First-principles data

With HSE06, we obtain for La2AgAuO4 (P-1, #2) (uniaxial strain ∥ [010]: +1%) a longest O bond length in the first coordination shell of 2.436 Å and an average Poisson strain of -0.304 %.